Calculations on an isolated Si⁰–Kr⁰ atom pair (lowest electronic state found, head-on collision, by centre-of-mass energy) with scalar-relativistic LDA (remark: not checked against measurements) yield a distance of closest approach at 1 eV of 2.077 angstrom, a distance of closest approach at 3 eV of 1.866 angstrom, a distance of closest approach at 10 eV of 1.589 angstrom, a distance of closest approach at 30 eV of 1.321 angstrom, a distance of closest approach at 100 eV of 1.009 angstrom and a distance of closest approach at 300 eV of 0.733 angstrom.

With scalar-relativistic LDA, we obtain for an isolated Tc⁰–Te⁰ atom pair (lowest electronic state found, head-on collision, by centre-of-mass energy) (remark: not checked against measurements) a distance of closest approach at 1 eV of 1.879 angstrom, a distance of closest approach at 3 eV of 1.818 angstrom, a distance of closest approach at 10 eV of 1.680 angstrom, a distance of closest approach at 30 eV of 1.488 angstrom, a distance of closest approach at 100 eV of 1.219 angstrom and a distance of closest approach at 300 eV of 0.960 angstrom.

With scalar-relativistic Hartree-Fock, we obtain for an isolated Cd⁰–Sn⁰ atom pair (lowest electronic state found, head-on collision, by centre-of-mass energy) (remark: not checked against measurements) a distance of closest approach at 1 eV of 2.333 angstrom, a distance of closest approach at 3 eV of 2.105 angstrom, a distance of closest approach at 10 eV of 1.808 angstrom, a distance of closest approach at 30 eV of 1.530 angstrom, a distance of closest approach at 100 eV of 1.243 angstrom and a distance of closest approach at 300 eV of 0.985 angstrom.

Calculations on an isolated Sr⁰–W⁰ atom pair (lowest electronic state found, head-on collision, by centre-of-mass energy) with scalar-relativistic MP2 (remark: not checked against measurements; lacks spin-orbit coupling, which matters here) yield a distance of closest approach at 3 eV of 1.957 angstrom, a distance of closest approach at 10 eV of 1.690 angstrom, a distance of closest approach at 30 eV of 1.456 angstrom and a distance of closest approach at 100 eV of 1.180 angstrom.

With scalar-relativistic Hartree-Fock, we obtain for an isolated N⁰–Br⁰ atom pair (lowest electronic state found, head-on collision, by centre-of-mass energy) (remark: not checked against measurements) a distance of closest approach at 1000 eV of 0.3992 angstrom and a distance of closest approach at 3000 eV of 0.2521 angstrom.

Calculations on an isolated Be⁰–Hf⁰ atom pair (lowest electronic state found, head-on collision, by centre-of-mass energy) with scalar-relativistic PBE0 (remark: not checked against measurements; lacks spin-orbit coupling, which matters here) yield a distance of closest approach at 1 eV of 1.844 angstrom, a distance of closest approach at 3 eV of 1.623 angstrom, a distance of closest approach at 10 eV of 1.295 angstrom, a distance of closest approach at 30 eV of 1.042 angstrom and a distance of closest approach at 100 eV of 0.791 angstrom.

Calculations on an isolated B⁰–Kr⁰ atom pair (lowest electronic state found, head-on collision, by centre-of-mass energy) with scalar-relativistic LDA (remark: not checked against measurements) yield a distance of closest approach at 1000 eV of 0.3638 angstrom and a distance of closest approach at 3000 eV of 0.2175 angstrom.

With scalar-relativistic ωB97M-V, we obtain for the H + H system (two neutral atoms in free space) (lowest electronic state found, head-on collision, by centre-of-mass energy) (remark: not checked against measurements) a distance of closest approach at 1 eV of 0.3902 angstrom, a distance of closest approach at 3 eV of 0.3572 angstrom, a distance of closest approach at 10 eV of 0.2844 angstrom, a distance of closest approach at 30 eV of 0.1916 angstrom and a distance of closest approach at 100 eV of 0.0963 angstrom.